Sr8AsP5 (I-4); PET-MAD-S 1.6 (machine-learned potential); c44: 17.63 GPa; Poisson's ratio (Hill): 0.278
LaAu2AgAl2 (P-3m1); PET-OMAD-S (machine-learned potential); c44: 30.74 GPa; Poisson's ratio (Hill): 0.331; longitudinal acoustic velocity (polycrystalline average): 3.786 km/s; polycrystalline shear wave velocity: 1.903 km/s; θD from the mean sound velocity: 234.7 K